Q: What does HSE06 give for Al$_{4}$GaN$_{5}$ in R-3m?
A: The formation energy is -1.09 eV atom⁻¹.

Q: What does MACE-MPA-0 (machine-learned potential) give for Rh6CuNiAl4 in I4/mmm?
A: The arithmetic mean of the Voigt and Reuss shear moduli is 91.36 GPa, the Young's modulus (Voigt–Reuss–Hill average) is 236.9 GPa, the highest Γ-point phonon frequency of the simulation cell is 332.1 1/cm, the Poisson's ratio (Voigt–Reuss–Hill average) is 0.296, the aggregate compressional wave velocity V$_{P}$ is 5.991 km/s and the transverse sound velocity v$_{t}$ of the polycrystalline aggregate is 3.223 km/s.

Q: What does r2SCAN give for Ti$_{3}$Cu$_{4}$Ga$_{2}$ in P-62m?
A: The ρ is 7.027 g/cm^3, the mean nearest-neighbor separation is 2.458 angstrom, the unit-cell edge length a is 6.264 angstrom, the lattice constant c is 3.736 angstrom and the mean distance d$_{avg}$ of the 9 nearest atoms from the Ga site is 2.584 angstrom.

Task: estimate the r2SCAN result for LaRuNiP$_{2}$ in I-4m2.
Answer: phonon-induced electrical resistivity parallel to the basal plane at 300 K 119.1 micro-ohm cm, c-axis electron-phonon resistivity at 300 K 217.1 micro-ohm cm, dimensionless electron–phonon coupling λ$_{el}$-ph 1.002 and average distance an electron travels between collisions at 300 K 1.798 nm